Compound	Symmetry	System	Method	Al-N bond length (most elongated bond of this type) under a shear strain of 14% [Å]	Al-N bond length (most elongated bond of this type) under a shear strain of 15.7% [Å]	Al-N bond length (most elongated bond of this type) under a shear strain of 17.5% [Å]	Al-N bond length (most elongated bond of this type) under a shear strain of 21% [Å]
AlN	P63mc	ordered alloy with Y on 1 of 2 Al sites, wurtzite structure, neutral AlYN2 cell of symmetry P3m1, Y fills whole (0001) planes, in shear on (10-10) along [-12-10], other stresses relaxed	r²SCAN	2.214	2.252	2.290	2.453